Calculations on Mo_Ti defect at a depth of 4.2 Å in Si-terminated C49-TiSi2(021) (axes a < c < b) with rev-vdW-DF2 (remark: the real surface would probably be partly covered by its own adatoms) yield a height of Mo relative to the top atomic plane of the clean surface of -4.21 Å, a shift of Mo from its lattice site of 0.07 Å, a closest molybdenum–silicon contact distance of 2.57 Å, a Bader net atomic charge Q(Mo) of 0.21 e and a largest host-lattice atomic displacement u_max of 0.09 Å.